Simulation summary

We ran r²SCAN+rVV10 on monoclinic C3H6N7NaO2 [C2/c] and found that its mean Na Bader volume is 8.5 Å³, its mean C Bader volume is 7.3 Å³, its mean O Bader volume is 20.3 Å³, its mean N Bader volume is 13.7 Å³ and its mean H Bader volume is 3.3 Å³. We ran r²SCAN+rVV10 on triclinic C10H22Br2N4O2 [P-1] and found that its mean C Bader volume is 7.3 Å³, its mean H Bader volume is 5.1 Å³, its mean O Bader volume is 16.9 Å³, its mean N Bader volume is 11.7 Å³ and its mean Br Bader volume is 42.3 Å³. We ran r²SCAN on tetragonal CuAu4Zn5 [P4/mmm] and found that its mean Cu Bader volume is 12.9 Å³, its mean Au Bader volume is 19.9 Å³ and its mean Zn Bader volume is 11.5 Å³. When tetragonal AgPd2F6 [P42/mnm] is calculated with r²SCAN, the mean Ag Bader volume is 17.6 Å³, the mean Pd Bader volume is 14.2 Å³ and the mean F Bader volume is 13.7 Å³. We ran r²SCAN on hexagonal Ti4ZnC3 [P63/mmc] and found that its mean Ti Bader volume is 8.9 Å³, its mean Zn Bader volume is 21.8 Å³ and its mean C Bader volume is 12.8 Å³. We ran r²SCAN+rVV10 on C8H12O8Si [P-421c] and found that its mean H Bader volume is 6.1 Å³, its mean Si Bader volume is 2.9 Å³, its mean C Bader volume is 7.8 Å³ and its mean O Bader volume is 16.8 Å³. We ran r²SCAN+U on trigonal Ba3Fe2AlO9 [P-3m1] and found that its mean Ba Bader volume is 19.7 Å³, its mean Fe Bader volume is 7.1 Å³, its mean Al Bader volume is 3.4 Å³ and its mean O Bader volume is 12.0 Å³. When orthorhombic SrMg2Ag3 [Cmcm] is calculated with r²SCAN, the mean Sr Bader volume is 22.9 Å³, the mean Mg Bader volume is 8.5 Å³ and the mean Ag Bader volume is 34.7 Å³. We ran r²SCAN on orthorhombic CrMnP [Pnma] and found that its mean Cr Bader volume is 10.1 Å³, its mean Mn Bader volume is 10.3 Å³ and its mean P Bader volume is 15.4 Å³. When monoclinic Ca3Rh2Si4 [C2/m] is calculated with r²SCAN, the mean Ca Bader volume is 13.7 Å³, the mean Rh Bader volume is 23.4 Å³ and the mean Si Bader volume is 22.1 Å³. When hexagonal CaPd2 [P63/mmc] is calculated with r²SCAN, the mean Ca Bader volume is 13.6 Å³ and the mean Pd Bader volume is 21.4 Å³. We ran r²SCAN+rVV10 on triclinic C13H19N5O3 [P-1] and found that its mean C Bader volume is 8.1 Å³, its mean H Bader volume is 6.1 Å³, its mean O Bader volume is 17.9 Å³ and its mean N Bader volume is 13.4 Å³.